formula & space group & case & method & remark & result & measured \\
\hline
Mo & Im-3m, #229 & (312) face, vicinal to (211), no surface reconstruction & LDA on rescaled PBEsol geometries & not checked against measurements & surface energy σ 3.48 J/m² & Mo (Im-3m): mean surface energy 1.96 J/m² (solid at melting point) \\
Ga-Zn-O in the amorphous phase (Ga:Zn at. ratio 1:2) & - & Ga atom (neighbours O at 1.81, 1.86 and 1.87 Å; nearest metal Ga at 2.88 Å; 1.9 Å from the defect) at an O vacancy (charge +1; the missing O was bonded to 3 Ga; nearest metals Ga at 1.6 Å, Ga at 1.9 Å, Ga at 2.4 Å, Zn at 3.5 Å and Zn at 3.7 Å) & HSE06 on r²SCAN geometries & not checked against measurements; a learned potential made the glass; this method's Ga and In couplings were 30 to 70% too small in two measured radicals; the isotropic part lacks core polarization; this form is never the stable one in HSE06 & ⁶⁹Ga Fermi-contact hyperfine constant 873 MHz; ⁶⁹Ga hyperfine tensor principal component with the smallest absolute value 815 MHz; principal ⁶⁹Ga HFCC (middle in magnitude) 820 MHz; largest-magnitude principal value of the ⁶⁹Ga hyperfine tensor 985 MHz & - \\
lone copper adatom on suspended monolayer 1H-MoSe2 with a molybdenum monovacancy & - & - & rev-vdW-DF2 on r²SCAN+rVV10 geometries & the same calculation in r2SCAN+rVV10 missed its lab check & maximum binding energy over all sites, relative to the free atom (positive = bound) 4.52 eV; energy of the transition state for crossing the sheet, with the free atom as zero -4.45 eV; relative energy of the deepest site (zero: adatom on pristine sheet) -3.30 eV; transition-state energy for passing through the sheet, relative to an adatom on the pristine sheet -3.22 eV & - \\
the reaction AlH2(dmap)* → AlH(dmap)* + H* on Cu(111) & - & dmap: 1-dimethylamino-2-propoxide & optB88-vdW//rev-vdW-DF2 & this method puts whole depositions too far uphill & reaction energy with each species adsorbed separately -0.21 eV & - \\
polar orthorhombic (Pca21) HfO2 with Sc on 6.25% of the cation sites and Ta on 6.25% of the cation sites & - & stress-free, one quasi-random Hf28Sc2Ta2O64 cell, uniform polarization reversal with the polar and spacer layers swapping roles & HSE06 on r²SCAN+rVV10 geometries & not checked against measurements; may be too low, as this method's own top may lie elsewhere & ferroelectric switching barrier 40.4 meV per formula unit & - \\
gas-phase reaction HfCp2Cl2 + HOSiH2OSiH2OH → Hf(OSiH2OSiH2OH)Cp2Cl + HCl & - & second reactant: a molecular model of a pair of neighbouring silanols; surface modeled: silica & transition-state theory with Eckart tunneling on PBE0-D3(BJ)//ωB97X-D3(BJ) & not checked against measurements; a proton relay through the neighboring OH wasn't searched, and can be far lower; a lower saddle may exist; overstated, as the saddle lies below the reactants & log₁₀ of the second-order rate constant (cm³ molecule⁻¹ s⁻¹) in the infinite-pressure limit at 100 °C -15.7; log₁₀ of the second-order rate constant (cm³ molecule⁻¹ s⁻¹) in the infinite-pressure limit at 200 °C -16.1; log₁₀ of the second-order rate constant (cm³ molecule⁻¹ s⁻¹) in the infinite-pressure limit at 300 °C -16.3; log₁₀ of the second-order rate constant (cm³ molecule⁻¹ s⁻¹) in the infinite-pressure limit at 400 °C -16.5 & - \\
GaInO4Zn & P2/m, #10 & defect pair of N substituting for O and an O-site vacancy, ordered cation arrangement, most stable geometry at each charge q & DD-r²SCAN & the pair may not be bound; its two charges lie on unlike sites or axes; not checked against measurements & (1+/2+) defect level above the top of the valence band 1.63 eV; ∂(ε(+2/+1) − E_VBM)/∂P -21 meV/GPa; ∂(E_CBM − ε(+2/+1))/∂P 44 meV/GPa & - \\
O vacancy near the interface in HfO2/SiO2/Si(001) & - & 1.6 Å into the amorphous HfO2 from interface 2, the first interface of SiO2 with HfO2, at a site bonded to 3 Hf, Fermi level at the VBM of Si, against O2 molecules & r2SCAN & one site in one model; the defect moves or rebonds away from this site; not checked against measurements & formation energy (q = 0) 5.71 eV & - \\
otherwise H-covered Si(001)-2×1 & - & reaction SiH3CH3(g) → SiH2CH3* + H* (dissociative adsorption) at neighbouring atoms of two dimers in one row (bare Si and bare Si), 2.36 nm² cell & HSE06-D3(BJ)//r²SCAN+rVV10 & not checked against measurements & adsorption energy before reaction (negative if bound) -0.44 eV; energy of reaction, from isolated reactants to product -2.64 eV & - \\
amorphous HfO2 with 6.7 OH/nm² & - & reaction O-H* + HfCl4 → O-HfCl3* + HCl at a full inhibitor layer of (dimethylamino)trimethylsilane (bound by SiMe3(NMe2) + H* → SiC3H9* + C2H7N; 2.5 per nm²), 1.19 nm² surface unit cell, gas-phase pressure of 10 Pa & transition-state theory on ωB97M-V//r²SCAN+rVV10 & not checked against measurements; one patch of a glass that a learned potential made; with estimated vibrations & E_a(from adsorbed state, 250 °C) in the Arrhenius rate law 1.07 eV; log10[k(250 °C)/s⁻¹] for the adsorbed precursor state reacting 2.8; common logarithm of the rate coefficient for the reverse process (per second) at 250 °C 8.4; log10 of the reactive sticking coefficient at 250 °C -1.0 & - \\
4H-CSi & - & H at an interstitial site, polytype 4H, total charge Q = -1 & r2SCAN & - & minimum principal value of the onsite force-constant tensor Φ_ii of the hydrogen atom 7.5 eV/Å²; middle eigenvalue of the on-site force-constant matrix of H 7.5 eV/Å²; on-site force constant of H along the stiffest direction 8.0 eV/Å² & - \\
a Si vacancy near the interface of pseudomorphic Si0.5Ge0.5 on Si(001) & - & 7.7 Å into the Si0.5Ge0.5 from interface 1, at a site bonded to 2 Ge + 2 Si & TASK & one site in one model; the same calculation in HSE06 missed its lab check & trap energy E_T − E_V for the 0/-1 transition, with respect to the Si0.5Ge0.5 valence band 0.27 eV; trap energy E_T − E_V for the -1/-2 transition, with respect to the Si0.5Ge0.5 valence band 0.55 eV & - \\
gas-phase reaction Hf(OMe)4(NMe3) → Hf(OMe)4 + NMe3 & - & - & CCSD(T)//PBE0-D3(BJ) & not checked against measurements & bond-breaking enthalpy at 298 K 78.9 kJ/mol & - \\
WI3 adsorbed on Si-terminated tetragonal WSi2(112) & - & - & rev-vdW-DF2 & this method missed its lab check on binding energies & harmonic ΔG_ads at 200 °C, 10 Pa -4.58 eV; harmonic ΔG_ads at 300 °C, 10 Pa -4.28 eV; harmonic ΔG_ads at 400 °C, 10 Pa -3.98 eV & - \\
wurtzite AlN & - & Fe at an interstitial site, direction-averaged, q = +2, n_def = 1e20 cm⁻³, carrier-phonon scattering not included & HSE06 (partly with r²SCAN force constants) + T-matrix and Boltzmann transport & the same calculation in r2SCAN missed its lab check on dopants that give free carriers; the defect's scattering is probably a little low & phonon thermal conductivity at room temperature including only the defect's force-constant perturbation and not its mass 221 W/(m K) & - \\
isolated I⁰–Pt⁰ atom pair & - & state: lowest found, energy reference: free atoms & scalar-relativistic ωB97M-V & not checked against measurements; lacks spin-orbit coupling, which matters here & interatomic potential energy U(r) at r = 2 Å 0.010 eV; interatomic potential energy U(r) at r = 2.2 Å -2.188 eV & - \\